With r²SCAN+rVV10, we obtain for an atomically thin sheet of Ag2TcBr6 (#148) (2L) a work function Φ of 6.05 eV. With DFT (LDA), we obtain for the point defect Bi(Te) (site 2 of 4) in a sheet of TaMoTe4 (site fraction 1/24) a work function Φ of 4.99 eV.